Relaxed structures from a DFT study of Ga on In's site at the P core of the 90° Shockley partial in InP (F-43m)

They can include metastable forms and reference structures, such as a clean host or a free molecule. Learned potentials proposed many of the starting structures, and made any amorphous part.

The defect in the dipole's cell (GaIn287P288), relaxed in r2SCAN:
576
Lattice="20.4103 -20.5032 0.021 22.9027 20.5032 -0.0398 0 0 16.707" pbc="T T T"
In 18.695 -13.24 0.01
P 11.416 -10.678 0.026
P 21.14 -7.262 0.002
P 28.302 -7.263 -0.002
In 8.953 -6.368 0.017
In 23.55 -6.397 0
In 30.699 -6.429 0.021
P 30.776 -3.86 0.002
P 37.69 -3.926 0.003
P 8.853 -3.813 0.016
P 23.706 -3.835 -0.004
In 3.963 -2.979 0.007
In 18.935 -2.986 -0.004
In 1.103 0.426 0.004
In 8.184 0.405 0.035
P 36.862 2.93 0.005
P 22.071 2.99 -0.013
In 39.28 3.849 -0.021
In 17.376 3.9 -0.007
In 24.485 3.868 -0.016
P 17.44 6.444 0.002
P 24.598 6.423 -0.008
In 34.301 7.239 0.002
In 19.831 7.283 -0.007
In 27.017 7.27 -0.002
P 12.646 9.79 -0.017
P 19.84 9.834 0.002
P 27.052 9.83 -0.006
In 15.041 10.622 0.028
In 22.235 10.694 -0.01
In 29.474 10.682 0.01
P 29.441 13.245 -0.013
P 22.181 13.252 -0.015
In 17.389 14.028 -0.002
In 24.586 14.106 -0.021
In 19.636 17.494 -0.028
P 3.528 -0.441 0.067
In 31.858 3.747 0.138
P 31.883 6.333 0.052
P 15.006 13.17 0.081
In 14.548 0.592 0.195
In 33.169 -3.071 0.297
P 33.858 -0.589 0.985
In 12.057 0.594 1.462
P 35.956 -0.616 1.777
P 12.756 -3.72 1.928
In 12.674 -6.299 2.03
P 30.183 -0.442 2
In 25.401 0.448 1.988
In 40.842 0.448 2.042
P 11.424 3.038 2.012
In 6.752 3.895 2.032
In 13.785 3.941 2.046
In 9.062 7.28 2.028
P 22.835 20.057 2.048
P 17.619 -17.507 2.094
In 20.032 -16.647 2.097
P 19.911 -14.093 2.094
P 27.079 -14.061 2.066
In 15.012 -13.287 2.101
In 22.318 -13.239 2.091
P 15.029 -10.702 2.095
P 22.288 -10.681 2.088
P 29.446 -10.68 2.075
In 31.856 -9.903 2.085
In 10.215 -9.766 2.118
In 17.458 -9.831 2.096
In 24.688 -9.814 2.087
P 31.843 -7.364 2.087
P 17.517 -7.263 2.099
P 24.732 -7.256 2.085
P 10.233 -7.179 2.104
In 19.945 -6.406 2.092
In 27.132 -6.404 2.083
P 5.221 -3.816 2.107
P 20.105 -3.845 2.096
P 27.26 -3.84 2.073
In 36.506 -3.131 2.101
In 22.531 -2.966 2.078
In 29.66 -2.997 2.094
In 7.646 -2.915 2.142
In 15.284 -2.928 2.058
P 15.91 -0.441 2.116
P 22.96 -0.426 2.056
In 4.779 0.43 2.132
In 18.284 0.425 2.106
P 4.388 2.976 2.071
P 18.506 2.983 2.081
P 25.704 2.996 2.06
In 35.496 3.665 2.09
In 28.153 3.833 2.069
In 20.898 3.855 2.081
P 35.488 6.277 2.074
P 21.004 6.412 2.084
P 28.24 6.398 2.08
P 13.839 6.476 2.08
In 30.677 7.232 2.136
In 16.243 7.263 2.092
In 23.403 7.282 2.083
P 16.243 9.809 2.114
P 23.435 9.841 2.082
P 30.707 9.815 2.098
In 18.633 10.661 2.092
In 25.846 10.7 2.082
P 18.584 13.214 2.094
P 25.811 13.261 2.072
In 20.969 14.086 2.077
In 28.229 14.127 2.078
P 20.835 16.642 2.06
In 23.223 17.511 2.051
In 34.227 -6.554 2.216
P 7.234 -0.377 2.253
P 32.979 2.729 2.267
P 34.171 -4.018 2.391
Ga 32.347 0.392 2.586
P 12.321 -0.419 3.854
In 28.873 0.441 4.011
In 37.088 0.425 4.006
In 11.647 -2.884 4.088
P 26.486 -0.433 4.115
P 39.564 -0.438 4.062
P 14.922 2.973 4.119
P 7.873 3.104 4.142
In 39.28 3.838 4.133
In 10.264 3.938 4.11
P 10.254 6.48 4.118
P 24.435 16.649 4.144
In 19.634 17.525 4.136
P 21.224 -17.518 4.183
In 23.626 -16.66 4.184
P 16.271 -14.107 4.182
P 23.505 -14.105 4.179
In 18.694 -13.247 4.18
In 25.9 -13.249 4.172
P 11.419 -10.69 4.195
P 18.677 -10.688 4.178
P 25.854 -10.696 4.173
In 28.251 -9.867 4.167
In 13.832 -9.773 4.173
In 21.091 -9.83 4.176
P 21.145 -7.271 4.173
P 28.254 -7.323 4.171
P 13.862 -7.187 4.151
In 30.665 -6.587 4.181
In 16.313 -6.366 4.182
In 23.551 -6.399 4.169
In 9.032 -6.237 4.195
P 30.667 -4.061 4.152
P 37.698 -3.902 4.201
P 16.436 -3.803 4.189
P 23.701 -3.842 4.163
P 9.067 -3.631 4.2
In 3.937 -2.99 4.186
In 18.904 -2.965 4.177
In 26.107 -2.978 4.155
P 3.534 -0.447 4.176
P 19.371 -0.433 4.233
In 1.13 0.434 4.153
In 14.718 0.4 4.193
In 21.801 0.437 4.174
P 22.086 2.989 4.163
P 29.339 2.961 4.183
P 36.84 2.965 4.154
In 17.31 3.831 4.161
In 24.501 3.86 4.153
P 31.881 6.317 4.236
P 17.407 6.39 4.179
P 24.615 6.422 4.164
In 19.801 7.25 4.172
In 34.303 7.224 4.164
In 12.651 7.288 4.167
In 27.033 7.285 4.166
P 12.639 9.828 4.172
P 19.826 9.806 4.176
P 27.079 9.853 4.165
In 15.048 10.614 4.211
In 22.221 10.678 4.171
In 29.503 10.731 4.176
P 22.173 13.236 4.165
P 29.51 13.312 4.16
In 17.391 14.045 4.186
In 24.575 14.094 4.159
In 31.839 3.728 4.325
P 15.024 13.154 4.265
In 32.949 -3.093 4.447
In 8.357 0.586 4.382
P 32.3 -0.577 4.961
In 10.844 0.587 5.651
P 30.251 -0.609 5.897
In 29.616 -3.1 6.216
P 36.141 -0.505 6.15
In 40.815 0.433 6.154
In 25.384 0.461 6.232
P 11.429 3.037 6.175
In 20.888 3.841 6.248
In 13.819 3.856 6.222
In 28.12 3.863 6.245
P 13.833 6.414 6.237
In 9.064 7.277 6.219
P 25.802 13.244 6.245
In 20.969 14.094 6.25
In 28.218 14.104 6.242
P 20.83 16.653 6.228
In 23.219 17.523 6.229
P 22.845 20.073 6.197
P 17.594 -17.517 6.265
In 20.014 -16.661 6.269
P 19.9 -14.103 6.271
P 27.08 -14.065 6.274
In 15.069 -13.223 6.271
In 22.31 -13.249 6.268
P 15.053 -10.657 6.258
P 22.279 -10.69 6.267
P 29.448 -10.678 6.258
In 31.852 -9.875 6.286
In 10.218 -9.77 6.281
In 17.48 -9.814 6.264
In 24.678 -9.825 6.258
P 17.534 -7.254 6.256
P 24.715 -7.269 6.26
P 31.842 -7.333 6.295
P 10.233 -7.183 6.279
In 19.958 -6.402 6.26
In 27.118 -6.437 6.261
In 12.673 -6.301 6.263
P 27.219 -3.88 6.252
P 5.201 -3.846 6.265
P 20.115 -3.847 6.253
P 12.744 -3.716 6.269
In 36.506 -3.054 6.278
In 22.539 -2.973 6.253
In 7.613 -2.921 6.266
In 15.252 -2.912 6.3
P 6.989 -0.434 6.316
P 22.974 -0.436 6.255
In 4.62 0.424 6.299
In 18.126 0.431 6.306
P 4.378 2.982 6.259
P 18.484 2.978 6.254
P 25.687 3.007 6.252
In 35.631 3.841 6.284
In 6.754 3.887 6.258
P 20.999 6.402 6.258
P 28.232 6.42 6.262
P 35.554 6.401 6.257
In 16.227 7.245 6.27
In 23.401 7.269 6.251
In 30.67 7.252 6.299
P 16.239 9.795 6.297
P 23.432 9.829 6.256
P 30.704 9.829 6.268
In 18.632 10.648 6.265
In 25.844 10.685 6.253
P 18.59 13.201 6.265
In 34.229 -6.512 6.36
P 15.665 -0.376 6.416
P 33.212 2.934 6.432
P 34.178 -3.964 6.469
In 33.846 0.455 6.763
P 10.574 -0.436 8.029
P 26.668 -0.429 8.248
In 29.159 0.444 8.167
In 37.359 0.409 8.186
In 25.892 -13.202 8.346
P 25.871 -10.652 8.348
In 28.275 -9.819 8.344
P 13.897 -7.229 8.328
In 16.338 -6.394 8.349
P 16.491 -3.841 8.344
P 23.708 -3.834 8.343
In 18.937 -2.985 8.347
In 26.116 -2.956 8.332
In 11.272 -2.904 8.26
P 19.375 -0.451 8.342
P 39.743 -0.453 8.289
In 21.78 0.441 8.323
P 7.93 2.981 8.323
P 22.072 2.991 8.341
P 29.395 2.984 8.305
P 15.001 3.107 8.334
In 10.291 3.893 8.275
In 17.376 3.901 8.348
In 24.486 3.867 8.338
In 39.289 3.855 8.329
P 10.252 6.441 8.3
P 24.6 6.422 8.346
In 12.653 7.249 8.324
In 19.831 7.283 8.348
In 34.308 7.253 8.35
P 12.645 9.792 8.337
P 27.054 9.83 8.348
In 22.235 10.695 8.345
P 29.442 13.244 8.339
P 22.181 13.252 8.34
In 24.586 14.106 8.334
P 24.451 16.662 8.318
In 19.635 17.494 8.325
P 21.212 -17.521 8.36
In 23.611 -16.659 8.363
P 16.279 -14.09 8.364
P 23.507 -14.099 8.357
In 18.7 -13.236 8.362
P 11.418 -10.667 8.377
P 18.676 -10.675 8.358
In 13.844 -9.798 8.353
In 21.091 -9.822 8.355
P 21.142 -7.261 8.354
P 28.302 -7.263 8.351
In 8.953 -6.367 8.37
In 23.551 -6.396 8.35
In 30.699 -6.426 8.371
P 30.78 -3.858 8.354
P 37.69 -3.931 8.355
P 8.853 -3.812 8.369
In 3.962 -2.979 8.362
P 3.527 -0.441 8.422
In 1.102 0.427 8.361
In 8.183 0.405 8.389
P 36.875 2.94 8.353
P 17.44 6.445 8.357
P 31.886 6.359 8.393
In 27.02 7.27 8.353
P 19.84 9.835 8.357
In 15.037 10.632 8.381
In 29.476 10.68 8.359
P 14.999 13.183 8.434
In 17.388 14.024 8.35
In 14.549 0.593 8.549
In 31.87 3.782 8.469
In 33.181 -3.084 8.638
P 33.919 -0.61 9.229
In 12.057 0.594 9.816
P 35.985 -0.626 10.096
P 12.758 -3.718 10.281
P 30.054 -0.494 10.349
In 25.402 0.447 10.334
P 17.618 -17.506 10.448
P 19.91 -14.095 10.448
P 27.079 -14.061 10.419
In 22.317 -13.241 10.445
P 15.037 -10.685 10.448
P 22.285 -10.684 10.441
P 29.445 -10.68 10.428
In 31.855 -9.898 10.438
In 17.465 -9.823 10.449
In 24.684 -9.821 10.441
P 31.841 -7.359 10.441
P 24.721 -7.265 10.438
In 19.947 -6.403 10.444
In 27.12 -6.421 10.436
In 12.676 -6.296 10.384
P 27.229 -3.862 10.425
P 20.107 -3.842 10.447
In 22.532 -2.966 10.427
In 29.624 -3.036 10.441
In 15.286 -2.927 10.411
P 22.961 -0.426 10.405
In 40.838 0.448 10.404
P 4.387 2.977 10.425
P 11.424 3.038 10.365
P 18.507 2.982 10.435
P 25.711 2.995 10.412
In 35.542 3.723 10.439
In 28.164 3.827 10.422
In 6.752 3.895 10.385
In 13.785 3.942 10.399
In 20.898 3.854 10.435
P 35.507 6.32 10.426
P 21.005 6.411 10.438
P 28.244 6.394 10.434
P 13.838 6.477 10.433
In 9.062 7.28 10.381
In 16.242 7.266 10.445
In 23.405 7.281 10.437
P 23.437 9.841 10.436
In 18.632 10.662 10.447
In 25.847 10.7 10.436
P 18.581 13.215 10.449
P 25.811 13.261 10.426
In 20.967 14.087 10.431
In 28.23 14.125 10.431
P 20.832 16.643 10.415
In 23.221 17.512 10.406
P 22.832 20.058 10.406
In 20.031 -16.649 10.451
In 15.03 -13.264 10.454
In 10.217 -9.762 10.471
P 17.521 -7.256 10.452
P 10.234 -7.176 10.457
P 5.222 -3.818 10.461
In 36.507 -3.137 10.454
In 7.646 -2.915 10.495
P 15.913 -0.44 10.47
In 4.778 0.43 10.487
In 18.288 0.424 10.459
In 30.678 7.239 10.487
P 16.24 9.813 10.466
P 30.708 9.82 10.451
In 34.222 -6.539 10.573
P 7.233 -0.377 10.607
P 33.034 2.885 10.609
P 34.161 -4 10.759
In 32.356 0.415 10.996
P 12.322 -0.419 12.208
In 11.648 -2.884 12.442
P 39.543 -0.438 12.418
In 28.832 0.433 12.382
In 37.058 0.424 12.363
P 21.222 -17.519 12.539
In 23.624 -16.661 12.539
P 16.272 -14.106 12.537
P 23.503 -14.107 12.534
In 25.898 -13.252 12.526
In 18.694 -13.248 12.534
P 18.676 -10.688 12.532
P 25.852 -10.699 12.527
In 28.248 -9.872 12.521
In 13.835 -9.766 12.528
In 21.09 -9.832 12.53
P 21.141 -7.273 12.527
P 28.247 -7.33 12.525
P 13.864 -7.182 12.506
In 30.659 -6.591 12.537
In 16.315 -6.364 12.536
In 23.545 -6.403 12.524
In 9.033 -6.237 12.549
P 30.642 -4.067 12.513
P 16.439 -3.801 12.543
P 23.689 -3.846 12.517
In 3.937 -2.99 12.54
In 18.907 -2.964 12.53
In 26.093 -2.985 12.51
P 3.531 -0.448 12.531
P 26.451 -0.438 12.478
In 1.126 0.432 12.511
In 14.72 0.4 12.546
In 21.807 0.436 12.529
P 14.922 2.973 12.472
P 22.089 2.988 12.516
P 29.356 2.951 12.534
P 36.841 2.969 12.512
P 7.873 3.104 12.495
In 17.31 3.831 12.514
In 39.282 3.837 12.49
In 10.264 3.938 12.464
In 24.505 3.856 12.505
P 17.407 6.39 12.53
P 24.617 6.42 12.517
P 10.254 6.481 12.472
In 19.801 7.25 12.525
In 34.309 7.237 12.522
In 12.65 7.289 12.521
In 27.035 7.283 12.518
P 12.637 9.83 12.526
P 19.826 9.807 12.53
P 27.081 9.851 12.518
In 22.221 10.678 12.524
In 29.505 10.729 12.532
P 22.172 13.236 12.518
P 29.511 13.311 12.515
In 17.388 14.046 12.542
In 24.575 14.095 12.512
P 24.434 16.65 12.498
In 19.63 17.527 12.49
P 11.422 -10.68 12.551
P 37.694 -3.9 12.558
P 9.068 -3.631 12.554
P 19.375 -0.433 12.587
P 31.88 6.349 12.6
In 15.046 10.617 12.564
P 15.02 13.158 12.619
In 8.358 0.586 12.735
In 31.848 3.771 12.692
In 32.927 -3.122 12.841
P 32.255 -0.633 13.481
In 10.845 0.587 14.005
P 30.175 -0.629 14.293
P 36.094 -0.505 14.516
In 40.799 0.43 14.512
P 11.429 3.037 14.528
P 17.59 -17.519 14.623
In 20.012 -16.663 14.625
P 19.897 -14.105 14.626
P 27.079 -14.066 14.628
In 22.307 -13.252 14.623
In 15.067 -13.225 14.625
P 15.052 -10.658 14.612
P 22.275 -10.693 14.621
P 29.447 -10.679 14.613
In 31.851 -9.876 14.64
In 10.218 -9.771 14.639
In 17.479 -9.815 14.618
In 24.674 -9.83 14.612
P 17.532 -7.256 14.611
P 24.706 -7.276 14.615
P 10.233 -7.183 14.634
In 19.957 -6.404 14.615
In 27.108 -6.45 14.615
In 12.674 -6.301 14.619
P 27.19 -3.895 14.611
P 5.201 -3.846 14.618
P 20.113 -3.848 14.609
P 12.745 -3.717 14.624
In 29.58 -3.122 14.583
In 36.501 -3.051 14.634
In 22.537 -2.975 14.611
In 7.614 -2.922 14.619
P 22.971 -0.437 14.617
In 25.38 0.46 14.604
P 4.379 2.982 14.613
P 18.484 2.978 14.607
P 25.689 3.006 14.606
In 20.889 3.84 14.6
In 35.628 3.839 14.642
In 6.754 3.886 14.611
In 13.819 3.856 14.575
In 28.125 3.86 14.594
P 13.833 6.414 14.59
P 20.999 6.401 14.61
P 28.232 6.417 14.616
P 35.552 6.399 14.613
In 16.228 7.243 14.621
In 9.064 7.276 14.573
In 23.402 7.268 14.603
P 16.24 9.793 14.647
P 23.433 9.828 14.608
P 30.704 9.83 14.629
In 18.631 10.649 14.618
In 25.844 10.684 14.606
P 18.589 13.202 14.62
P 25.802 13.244 14.597
In 20.969 14.095 14.603
In 28.218 14.104 14.596
P 20.829 16.654 14.581
In 23.218 17.524 14.583
P 22.834 20.073 14.552
P 31.841 -7.334 14.651
In 34.23 -6.522 14.723
In 15.253 -2.913 14.654
P 6.99 -0.434 14.669
In 4.621 0.424 14.652
In 18.128 0.431 14.66
In 30.667 7.254 14.671
P 34.181 -3.975 14.848
P 15.666 -0.376 14.77
P 33.209 2.935 14.798
In 33.814 0.459 15.213
P 10.574 -0.436 16.382
In 29.164 0.44 16.548
In 37.329 0.397 16.549
In 11.272 -2.904 16.614
P 39.721 -0.455 16.647
P 26.674 -0.43 16.62
In 10.291 3.892 16.628
P 21.213 -17.522 16.713
In 23.612 -16.659 16.716
P 16.272 -14.096 16.718
P 23.507 -14.099 16.711
In 25.892 -13.202 16.7
P 18.673 -10.679 16.713
P 25.871 -10.652 16.702
In 13.841 -9.805 16.709
In 21.089 -9.823 16.71
In 28.275 -9.819 16.698
P 13.895 -7.235 16.683
In 16.336 -6.397 16.704
P 16.489 -3.843 16.699
In 26.113 -2.956 16.698
P 19.372 -0.452 16.697
In 21.776 0.441 16.681
P 7.93 2.981 16.677
P 29.379 2.982 16.662
P 15.001 3.106 16.687
P 10.252 6.44 16.654
In 12.653 7.247 16.677
P 24.452 16.662 16.669
